r2SCAN+rVV10//rev-vdW-DF2 predicts that the CH$_3$CH$_2$O adsorbate on Ir(111) with an existing adlayer of 1.9 C5H4Me per nm² (simulation cell of 1.61 nm² in the surface plane) (remark: the same calculation in rev-vdW-DF2 missed its lab check on clean surfaces) has a formation energy relative to CH$_4$(g), H$_2$O(g) and H$_2$(g) of 1.68 eV.

RPBE//rev-vdW-DF2 predicts that Rh(cod)Cp adsorbed on Rh(211) precovered with 7.3 CO per nm² (1.78 nm² cell, cod: 1,5-cyclooctadiene) (remark: the same calculation in rev-vdW-DF2 missed its lab check on clean surfaces) has a formation energy (against Rh(cod)Cp(g)) of 2.03 eV and a shift in adsorption energy vs. the clean surface (positive if weaker) of 1.85 eV.

r2SCAN+rVV10//rev-vdW-DF2 gives HCO adsorbed on Ru(0001) precovered with 11.8 O per nm² (1.02 nm² cell) (remark: the same calculation in rev-vdW-DF2 missed its lab check on clean surfaces) a formation energy relative to CH$_4$(g), H$_2$O(g) and H$_2$(g) of 1.99 eV.